First-principles data

compound; system; method; remark; shortest bond length Al-N [Å]; longest bond length Al-N [Å]; bond length Al-Cl (to the adsorbate) [Å]
bare AlN(10-10); "surface Al atom (bonded to 3 N, and to Cl of the adsorbate; 0.1 Å above the adsorbate-free surface's top heavy atom) beside reacted BCl3 (split into BCl2 (on Al and N) and Cl (on Al)), coverage 1.08 per nm²"; r2SCAN+rVV10; other products may be lower; 1.82; 1.93; 2.16